{"compound": "C1 Hf2 N1", "space_group": "P4/mmm, tetragonal", "method": "DFT-r2SCAN", "E_form [eV atom⁻¹]": -1.56}
{"compound": "Ca2 Ge1 Se3", "space_group": "P-3m1, trigonal", "method": "r²SCAN+rVV10", "E_form [eV atom⁻¹]": -1.56}